Computed values

With DFT (PBEsol), we obtain for rhombohedral InAl$_{3}$P$_{2}$As$_{2}$(11-20) [R3m] (film thickness 10.0 Å) an ionization energy of 5.4 eV. With DFT (PBEsol), we obtain for the (110) surface of Fr2Se [Fm-3m] (8.9 Å film) an ionization energy of 3.1 eV. With HSE06 hybrid DFT, we obtain for hexagonal Na$_{3}$Ba$_{3}$AsSb$_{2}$(10-10) [P-62m] (film thickness 7.2 Å) an ionization energy of 3.1 eV. With HSE12s, we obtain for rhombohedral RbHS(11-20) [R3m] (film thickness 10.3 Å) an ionization energy of 5.4 eV.